Calculated properties

Formula & Space group & Functional & Result \\
\hline
LaPd2Al4Si & P4/nmm & DFT (r2SCAN) & bulk modulus 110 GPa \\
Ge₃La₂PtZn₄ & P-4m2, no. 115 & DFT (r2SCAN) & colour CIELAB (L*) 79; colour CIELAB (a*) 0.00; colour CIELAB (b*) 2; colour CIELAB (C*) 2 \\
Ra(XeF2)5(AsF6)2 & Fmmm & DFT (r2SCAN) & mean Bader basin volume (Ra) 26.1 Å³; mean Bader basin volume (As) 5.0 Å³; mean Bader basin volume (Xe) 34.4 Å³; mean Bader basin volume (F) 15.7 Å³ \\
AgCs₂Se₈U₃ & Cm, no. 8 & r2SCAN+rVV10 & nearest neighbours (Ag–Se) 2.67 Å; nearest neighbours (U–Se) 2.76 Å; nearest neighbours (Cs–Se) 3.54 Å \\
CsRa2Cr2F11 & I4/mmm & r2SCAN+U & theoretical band gap 4.1 eV \\
IrLa₂Si & P2₁/m, no. 11 & DFT (r2SCAN) & permittivity at 633 nm (ε1) 4.5; permittivity at 633 nm (ε2) 16 \\
MoO₇P₂ & P2₁/c, no. 14 & r2SCAN+U shifted to the HSE06 gap & refractive index at long wavelengths 1.78; electronic permittivity 3.17; refractive index at 589 nm 1.87; birefringence at long wavelengths 0.131; birefringence at 589 nm 0.183; onset of direct absorption at 1 per μm 1.93 eV \\
RhSc₂Si₃ & Cm, no. 8 & DFT (r2SCAN) & states at the Fermi level 0.57 per eV per atom \\